Computed values

TS1 structure on the aqueous-phase pathway for W–O scission of WO2(OH)-OWO2OH (a molecular model of WO3) by the HF2⁻ anion, 6 further explicit waters, etchant at 1 mol/L, a path on which the metal first binds the new group; at this point: W-F forms and H transfer / ωB97M-V/SMD//B3LYP-D4 / W-O Wiberg bond order (bond to the leaving group) 0.83 / intrinsic atomic orbital charge on the central W 2.08 e / intrinsic atomic orbital charge on the leaving O -0.82 e / W-F Wiberg bond order (forming bond) 0.04